Calculated properties

r²SCAN run on Ti4CuGaC2 (No. 187) finished: site moments (Cu) = 0.06 μB